Computed values

Compound	System	Theory	Remark	Al-C bond distance [Å]	Interatomic distance of the Al-O bond (adsorbate to substrate) [Å]	Height relative to the topmost heavy atom of the surface before adsorption [Å]
Mo(110)-(2×1) with 0.5 ML of O in threefold hollow sites	Al atom (in C4H10Al; bonded to 2 C, and to 2 O of the surface) of reacted AlEt3 (split into C4H10Al (on O) and C2H5 (on Mo)), at a coverage of 0.89/nm²	r²SCAN+rVV10	other products may be lower	1.97	1.87	1.5